1. BaFePtP2 [F222]: rev-vdW-DF2 net spin moment 0.00 μ_B/atom
2. MgZnAsH [R-3m]: MACE-MPA-0 (machine-learned potential) C44 17.62 GPa, ν (Hill average) 0.347, polycrystalline longitudinal elastic wave velocity vl 4.322 km/s, speed of sound (shear waves, polycrystal) 2.093 km/s, Debye temperature derived from elastic moduli 278.9 K